rearranged form of bare β-Si3N4(0001), recoil ejection of Si from the surface, kick 50° from the outward normal at a random open azimuth to the Si atom, which has 3 Si-N bonds to the surface and lies 0.66 Å below the highest atom, 1.50 nm² cell at 0 K, one trajectory after a recoil of 22.33 eV, the departing fragment being the kicked atoms with any ligands that hung on them, less any that have broken away; r2SCAN molecular dynamics; greatest force pulling the departing fragment back: 6.20 eV/Å; rise of the departing fragment at the greatest force: 4.17 Å
fluorine-modified monoclinic HfO2(-111) (formerly bare, O substituted by 2 F, 0.8 per nm²), recoil ejection of HfF2 from the surface, HfF2 (bridging ligands included) given a 21.24 eV kick normal to and out of the surface, 5 Hf-O and 3 F-Hf bonds to the surface, Hf lying 1.23 Å below the top atom, 1.31 nm² lateral cell, 0 K, one MD run, desorbing fragment = kicked atoms with retained ligands, minus any fragments that broke loose; r2SCAN molecular dynamics; greatest force pulling the departing fragment back: 8.26 eV/Å; rise of the departing fragment at the greatest force: 0.74 Å
HCl-modified (0.7 nm⁻²) reconstructed a-SiO2 surface with OH, recoil ejection of H from the surface, kick along the outward normal to the H atom and not to its ligands, which has 1 H-Cl bond to the surface or its ligands and lies 0.71 Å below the highest atom, 1.45 nm² cell at 0 K, one trajectory after a recoil of 6.091 eV, the departing fragment being the kicked atoms with any ligands that hung on them, less any that have broken away; r2SCAN molecular dynamics (remark: a learned potential made the glass); greatest force pulling the departing fragment back: 0.03 eV/Å; rise of the departing fragment at the greatest force: 0.02 Å
initially adsorbate-free Mo(110) slab with S added at an areal density of 1.2 nm⁻², recoil ejection of MoS from the surface, outward-normal kick to the whole MoS group incl. shared ligands, 10 Mo-Mo and 3 S-Mo bonds to the surface, Mo 1.66 Å below the highest atom, 0.84 nm² cell, 0 K, single trajectory at 10.77 eV recoil, departing fragment = kicked atoms plus ligands still attached, minus any that broke away; r2SCAN molecular dynamics; greatest force pulling the departing fragment back: 5.31 eV/Å; rise of the departing fragment at the greatest force: 0.81 Å
fluorinated α-Al2O3(0001), with 15.3 bridging F per nm², then modified (O replaced by 2 F: 4.4 per nm²), recoil ejection of AlF from the surface, kick along the outward normal to the group AlF as a whole with ligands that it shared with its neighbours, which has 5 Al-F and 1 F-Al bonds to the surface and whose Al lies 1.17 Å below the highest atom, 1.37 nm² cell at 0 K, one trajectory after a recoil of 10.09 eV, the departing fragment being the kicked atoms with any ligands that hung on them, less any that have broken away; r2SCAN molecular dynamics; greatest force pulling the departing fragment back: 5.96 eV/Å; rise of the departing fragment at the greatest force: 0.53 Å